Computed values

When the reaction Si-H + NH3 → Si-NH2 + H2 of one molecule with one Si-H bond in hydrogenated amorphous silicon carbonitride (SiCN:H) with 21% H (modelled as Si46N32C26H28) (at one 1.48 Å bond picked as typical, with the attacked Si bonded to 1 H, 1 N and 2 C, and the leaving H to 1 Si) is calculated with rev-vdW-DF2 on r²SCAN+rVV10 geometries (remark: the same calculation in r2SCAN+rVV10 missed its lab check on reaction energies; the glass is a bond-switching model; this glass's gap and easiest reactions may be those of defects), the reaction energy ΔE (from the isolated molecule and bare glass, byproduct released as gas, negative if favorable) is 0.11 eV. When a Zn atom (bonded to 4 O; 3.83 Å from the defect) at interstitial H (charge -1; as a hydroxyl; nearest metals Zn at 2.3 Å, In at 2.5 Å, In at 2.8 Å, Zn at 2.8 Å and Ga at 3.1 Å) in amorphous In-Ga-Zn oxide (In:Ga:Zn = 1:1:2) is calculated with r²SCAN (remark: not checked against measurements; a learned potential made the glass; it may ionize in a larger cell; metals trap two of the electrons, and in HSE06 such forms are almost never as stable as charge +1; includes a lasting rearrangement of the glass; without the cell's charged background, about 0.2 eV higher per unit of positive charge; with the core hole its sign may differ), the initial-state Zn 1s binding energy relative to the average for zinc in the defect-free film is -0.23 eV and the initial-state Zn 1s core-level binding energy shift relative to the same atom in the defect-free structure is -0.15 eV. When Si substituting for Sc at the Σ3 (112)[1-10] symmetric tilt grain boundary in L12 Al3Sc (1.22 solute atoms per nm²) is calculated with LAK + Landauer transport (remark: the same calculation in r2SCAN missed its lab check on pure metals' clean boundaries; may not be converged), the ΔγGB (specific resistance change from the clean GB) is -0.010 fΩ m², the ASR (area-specific resistance) is 1.77 fΩ m², the electron reflection coefficient R (mean) is 49.8 % and the conductance per area from the Landauer formula is 0.2819 ×10¹⁵ S/m². When a monolayer of In2Se3 based on the α-In2Se3 structure (at +1% biaxial strain, uniform polarization reversal at fixed lattice, starting with the fourfold metal below and sixfold above, s is the path length over all atoms) is calculated with r²SCAN+rVV10 (remark: not checked against measurements), the voltage of the top-side vacuum with respect to the bottom-side vacuum at a path length s of 1.9 Å is -0.65 V, the voltage of the top-side vacuum with respect to the bottom-side vacuum at a path length s of 2.31 Å is -0.32 V and the voltage of the top-side vacuum with respect to the bottom-side vacuum at a path length s of 2.56 Å is 0.00 V. When an N vacancy near the pseudomorphic Al0.25Ga0.75N/GaN(0001) interface (6.1 Å into the Al0.25Ga0.75N from interface 1, the Ga face, (0001), of GaN against Al0.25Ga0.75N, at a site bonded to 1 Al + 3 Ga, Fermi level at the VBM of GaN, against N2 molecules) is calculated with HSE (remark: one site in one model; not checked against measurements), the ΔHf (q = +3) is 0.43 eV, the ΔHf (q = +2) is 0.98 eV, the ΔHf (q = +1) is 1.43 eV, the ΔHf (q = 0) is 4.58 eV and the ΔHf (q = -1) is 7.90 eV. We ran r²SCAN on brittle cleavage along a (111) sheet of S solutes occupying Cu lattice sites in copper (Cu) (#225) (4.52 S atoms/nm² (1 per 4 primitive surface cells), charge-neutral supercell, cleaved between atomic layers 2.06 Å apart, S on the relaxed cleavage surface) and found that its vacuum work function (of the face with S) is 4.67 eV. When the fcc Rh(111) / 7.1 B atoms per nm² / fcc Rh(111) junction (listed from the bottom up, close-packed rows parallel, the two leads twinned) is calculated with r²SCAN (remark: an idealized interface), the σ_Bader(B) is 2.1 e/nm². We ran ωB97M-V//ωB97X-D3(BJ) on gaseous Ni(CNMe)⁺ (cation of: (methyl isocyanide)nickel) and found that its spin multiplicity of the ground state is 2.